{"compound": "bismuth monophosphide (BiP)", "space_group": "C2/m, No. 12", "system": "under an applied pressure of 0.5 GPa", "method": "GGA-PBEsol", "remark": "doubtful", "mean Fermi velocity [10⁵ m/s]": 8.090}
{"compound": "Hf2Sn", "space_group": "I4/mmm", "method": "r²SCAN", "mean Fermi velocity [10⁵ m/s]": 3.540}
{"compound": "L12 PtCu3", "system": "(110) in-plane biaxial strain of +2%", "method": "vdW-DF", "remark": "doubtful", "mean Fermi velocity [10⁵ m/s]": 6.074}
{"compound": "NiPd2Fe", "space_group": "P4/mmm", "system": "-1% biaxial strain in the (001) plane", "method": "LDA", "remark": "doubtful", "mean Fermi velocity [10⁵ m/s]": 2.689}
{"compound": "alpha-titanium", "system": "+4.5% [0001]/[11-20] shear strain", "method": "r²SCAN", "mean Fermi velocity [10⁵ m/s]": 2.967, "energy relative to the unstrained cell [meV/atom]": 5.757, "shear stress [GPa]": 2.287}
{"compound": "platinum monogermanide (PtGe)", "space_group": "P6_3/mmc, No. 194", "method": "MS2", "remark": "doubtful", "mean Fermi velocity [10⁵ m/s]": 8.165}
{"compound": "TiPdSi2", "space_group": "P4/mmm, No. 123", "system": "(001) in-plane biaxial strain of +2%", "method": "WC", "remark": "doubtful", "mean Fermi velocity [10⁵ m/s]": 4.285}
{"compound": "RbPrSe2", "space_group": "R-3m, No. 166", "system": "under an applied pressure of 1.5 GPa", "method": "GGA-PBEsol", "mean Fermi velocity [10⁵ m/s]": 0.442, "spin polarisation near the Fermi level [%]": 100, "largest spin moment on one atom [μB]": 1.927}
{"compound": "Hf2OsIn", "space_group": "P4/mmm, No. 123", "system": "at the lattice parameters of Hf2FeIn", "method": "WC", "remark": "doubtful", "mean Fermi velocity [10⁵ m/s]": 2.895}
{"compound": "PdCu", "space_group": "Pmmn, No. 59", "method": "GGA-PBEsol", "mean Fermi velocity [10⁵ m/s]": 3.719, "shear modulus (Hill average) [GPa]": 55.38, "Young's modulus (Hill average) [GPa]": 151.1, "Poisson's ratio (Hill average)": 0.364, "longitudinal speed of sound in a polycrystal [km/s]": 4.899, "transverse speed of sound in a polycrystal [km/s]": 2.265}
{"compound": "Ni2CoGe", "space_group": "F-43m", "method": "GGA-PBEsol", "mean Fermi velocity [10⁵ m/s]": 1.894}
{"compound": "TaNbN2", "space_group": "P-3m1, No. 164", "system": "(11-20) in-plane biaxial strain of +1.5%", "method": "HSE", "remark": "doubtful", "mean Fermi velocity [10⁵ m/s]": 6.510}